NaTaOCl4, nanosheet / PBEsol / ionization potential: 7.78 eV
(001) ordered Mg0.5Zn0.5SiO3 surface (#15), 9.9 Å thin film / HSE06 / ionization potential: 7.60 eV
(11-20) RbLiTeCl6 surface (#149), 9.9 Å thin film / rev-vdW-DF2 / ionization potential: 6.52 eV
BaSrCa2Sb2O (I4mm), (100) surface, 9.6 Å film / PBEsol / ionization potential: 2.57 eV
(110) Ag2CdSiSe2Te2 surface (#42), 9.1 Å thin film / r2SCAN / ionization potential: 5.42 eV
(100) Hg2As3Br surface (#15), 8.0 Å thin film / TASK / ionization potential: 5.32 eV
(11-20) Cs4ZnAs2 surface (#166), 6.2 Å thin film / HSE06 / ionization potential: 1.92 eV
(001) SnHgS2 surface (#2), 9.2 Å thin film / r2SCAN / ionization potential: 6.25 eV